SrNiTeO6 in P312 by HISS+SOC -> computed direct gap E_g,dir 4.163 eV
BaScLiSSe2 in Cmcm, +2% biaxial strain in (100), no Poisson relaxation by HISS -> computed direct gap E_g,dir 2.836 eV, strain energy per atom 7.285 meV per atom, average in-plane stress (σ_xx + σ_yy)/2 (tensile > 0) 2.385 GPa